MgCr2Te4 (space group Fd-3m), neutral Cr vacancy, 28-atom cell, from the pure elements
functional: GGA-PBEsol
formation enthalpy: 1.77 eV

TaHf₃S₂Se₆ (space group P2/m), neutral point defect Va_Hf (next to 4 S and 2 Se), relative to the pure elements, supercell of 36 atoms
functional: vdW-DF-C09
remark: doubtful: it includes the strain energy of another functional's geometry
formation enthalpy: 5.92 eV

WLi₂F₆ (space group P3̄1m), neutral point defect W_Li, relative to the pure elements, supercell of 27 atoms
functional: SCAN+rVV10
remark: doubtful: it includes the strain energy of another functional's geometry
formation enthalpy: 9.50 eV

Zn₂Ag₅Ca₂ (space group P4/mmm), neutral point defect Caᵢ, relative to the pure elements, supercell of 36 atoms
functional: PET-OMAD-S (machine-learned potential)
formation enthalpy: 1.30 eV

K2HfPoO6 (space group Fm-3m), neutral K vacancy, 30-atom cell, from the pure elements
functional: SCAN+rVV10
remark: doubtful: it includes the strain energy of another functional's geometry
formation enthalpy: 5.41 eV

InAl3P3As (space group Pmm2), neutral P vacancy (site 3 of 3), 64-atom cell, from the pure elements
functional: HSE06 hybrid DFT
remark: doubtful: it includes the strain energy of another functional's geometry
formation enthalpy: 4.87 eV

ZnPdZrMg (space group F4̄3m), neutral point defect Va_Mg, relative to the pure elements, supercell of 32 atoms
functional: HSE06 hybrid DFT
remark: doubtful: it includes the strain energy of another functional's geometry
formation enthalpy: 2.61 eV

NbTaZr₂N₄ (space group P3m1), neutral point defect Va_Nb, relative to the pure elements, supercell of 32 atoms
functional: r²SCAN-L
remark: doubtful: it includes the strain energy of another functional's geometry
formation enthalpy: 2.57 eV

NbHf₅TiC₇ (space group Cm), neutral point defect Va_C (site 5 of 7), relative to the pure elements, supercell of 42 atoms
functional: HSE06 hybrid DFT
remark: doubtful: it includes the strain energy of another functional's geometry
formation enthalpy: 1.15 eV

ordered Ba₀.₅Sr₂.₅Mg₂ (space group P4/mmm), neutral point defect Va_Sr (site 1 of 3), relative to the pure elements, supercell of 40 atoms
functional: r2SCAN meta-GGA
remark: doubtful
formation enthalpy: 1.49 eV

Mo₃TiZr₂N₆ (space group P312), neutral point defect Va_Mo (site 1 of 3), relative to the pure elements, supercell of 36 atoms
functional: PET-OMat-S (machine-learned potential)
formation enthalpy: 1.12 eV

Nb2AsP (space group Cm), neutral P vacancy (site 2 of 2), 24-atom cell, from the pure elements
functional: optB88-vdW
remark: doubtful: it includes the strain energy of another functional's geometry
formation enthalpy: 4.33 eV

Pb₆SSe₄Te (space group P1), neutral point defect Liᵢ, relative to the pure elements, supercell of 36 atoms
functional: GGA-PBEsol
remark: doubtful
formation enthalpy: -0.73 eV

Sb₁₀Se₃ (space group R3̄m), neutral point defect Va_Sb (site 3 of 5), Sb-rich environment, 52 atoms per supercell
functional: MS1
remark: doubtful: it includes the strain energy of another functional's geometry
formation enthalpy: 1.95 eV

InAuNiPd (space group Pmmm), neutral point defect Va_Au, relative to the pure elements, supercell of 32 atoms
functional: MS1
remark: doubtful: it includes the strain energy of another functional's geometry
formation enthalpy: 1.69 eV

ordered ZnS₀.₆₂₅Se₀.₃₇₅ (space group Pmm2), neutral point defect Va_Se (site 2 of 2), relative to the pure elements, supercell of 32 atoms
functional: SevenNet-l3i5+D3(BJ) (machine-learned potential)
formation enthalpy: 3.58 eV

Sn₄Pt₃RhCa₂ (space group P4̄m2), neutral point defect Rh_Pt (4-fold site), relative to the pure elements, supercell of 30 atoms
functional: GGA-PBEsol
formation enthalpy: 0.07 eV

Zr₆C₃N₂ (space group C2/m), neutral point defect Va_N, relative to the pure elements, supercell of 33 atoms
functional: r2SCAN meta-GGA
formation enthalpy: 3.99 eV

Ti₅NbO₁₂ (space group C2/m), neutral point defect Va_Ti (site 3 of 3), relative to the pure elements, supercell of 36 atoms
functional: r²SCAN+D3(BJ)
remark: doubtful: it includes the strain energy of another functional's geometry
formation enthalpy: 10.43 eV

Al₄AuSc₅ (space group P4/mmm), neutral point defect Va_Sc (site 3 of 3), relative to the pure elements, supercell of 40 atoms
functional: r²SCAN+SOC
formation enthalpy: 1.36 eV

ZnNi₉Fe₂ (space group P4/mmm), neutral point defect Va_Ni (site 4 of 4), relative to the pure elements, supercell of 48 atoms
functional: r2SCAN meta-GGA
formation enthalpy: 1.74 eV

RhZnLaGe₂ (space group I4̄m2), neutral point defect Va_Ge, relative to the pure elements, supercell of 25 atoms
functional: r2SCAN meta-GGA
formation enthalpy: 1.63 eV

Sn₃Rh₂RuMg₃ (space group P6̄2m), neutral point defect Mgᵢ, relative to the pure elements, supercell of 27 atoms
functional: r2SCAN meta-GGA
formation enthalpy: 1.54 eV

AuPd₉Mg₂ (space group P4/mmm), neutral point defect Au_Mg, relative to the pure elements, supercell of 24 atoms
functional: MS0
remark: doubtful: it includes the strain energy of another functional's geometry
formation enthalpy: 1.63 eV

Y4Ge7 (space group P21), neutral Ge vacancy (site 4 of 4), 44-atom cell, Y-rich
functional: HSE06 hybrid DFT
remark: doubtful: it includes the strain energy of another functional's geometry
formation enthalpy: -1.12 eV

SnTi₄N₂O (space group P6̄m2), neutral point defect Va_Ti (6-fold site), relative to the pure elements, supercell of 32 atoms
functional: DFT-LDA
remark: doubtful: it includes the strain energy of another functional's geometry
formation enthalpy: 2.40 eV

CuLaMg (space group P6̄2m), neutral point defect Va_La, relative to the pure elements, supercell of 27 atoms
functional: GGA-PBEsol
formation enthalpy: 2.30 eV

MgCd5STe5 (space group P3m1), neutral Cd vacancy (site 2 of 5), 36-atom cell, from the pure elements
functional: r2SCAN meta-GGA
formation enthalpy: 2.80 eV

Zr₃C₂S (space group P6₃/mmc), neutral point defect Va_Zr (3-fold site), relative to the pure elements, supercell of 48 atoms
functional: r2SCAN meta-GGA
formation enthalpy: 4.80 eV

Ti3B2 (space group P4/mbm), neutral C interstitial, 30-atom cell, B-rich
functional: AM05
remark: doubtful: it includes the strain energy of another functional's geometry
formation enthalpy: -0.25 eV

Ba3RuCu2O9 (space group P-3m1), neutral O vacancy (next to 1 Cu and 1 Ru), 30-atom cell, from the pure elements
functional: GGA-PBEsol
remark: doubtful
formation enthalpy: 1.36 eV

Sn₄GeSi₉ (space group Cm), neutral point defect Oᵢ, relative to the pure elements, supercell of 42 atoms
functional: GGA-PBEsol
remark: doubtful: a reported test of magnetic order or of stability may not show what is said of it
formation enthalpy: -2.95 eV